Calculated properties

formula	space group	functional	Ead of H using RPBE [eV]
Li2Mg6NiCu6Sn7	R3, rhombohedral	RPBE	-0.42